Computed values

vdW-DF predicts that the V_Ge^{0} defect in orthorhombic Sr4Zn3Ge [Pmm2] (vs. pure elements, 32 atoms/cell) (remark: doubtful: it includes the strain energy of another functional's geometry) has a formation energy E_f of 2.00 eV. HSE06 predicts that the (11-20) surface of Ti4InGeC2 [P-6m2] (4.6 Å film) (remark: doubtful: it includes the strain energy of another functional's geometry) has a surface energy σ of 2.39 J m-2. BLYP gives monoclinic Li4Bi4Se3S [Cm] (remark: doubtful: it includes the strain energy of another functional's geometry) a formation energy per atom of -0.74 eV/atom. HSE06 gives a neutral Si-on-Ti antisite (site 2 of 4) in Ti4RuNi3Si4 [Pm] (24-atom cell, from the pure elements) (remark: doubtful: it includes the strain energy of another functional's geometry) a formation energy E_f of 2.46 eV. LDA gives the (10-10) surface of SrMg2Ag2Sn2 [R-3m] (4.1 Å film) (remark: doubtful) a DOS within ~0.2 eV of E_F of 0.337 states/eV per atom. r2SCAN predicts that monoclinic InBiS2 [P21/m] has a unit cell dimension a of 6.541 Å, a b lattice parameter of 3.764 Å, a c of 8.719 Å, a density of 6.200 g/cc, an average nearest-neighbor distance ⟨d_NN⟩ of 2.651 Å and a lattice angle β of the conventional cell of 104.5 deg. SOGGA11 predicts that Ta4AlC3 MAX phase has a DOS within ~0.4 eV of E_F of 0.320 states/eV per atom. PBEsol gives cubic Cs2KIrH6 [Fm-3m] a computed smallest valence-to-conduction band gap at the same k-point of 2.775 eV.